First-principles data

compound; functional; remark; ΔE‡_fwd relative to the local minimum adjoining the TS on the reactant side [eV]; barrier of the reverse reaction from the nearest minimum on the product side of the transition state [eV]
the reaction RuO2* → RuO* + O* on RuAl(110); non-spin-polarized r2SCAN+rVV10//rev-vdW-DF2; "the same calculation in rev-vdW-DF2 missed its lab check; these minima needn't be the lowest"; 0.166; 0.009
SiH3Br dissociation into SiH3 and Br on ScSi(010); non-spin-polarized r2SCAN+rVV10//rev-vdW-DF2; "the same calculation in rev-vdW-DF2 missed its lab check; these minima needn't be the lowest"; 0.016; 0.534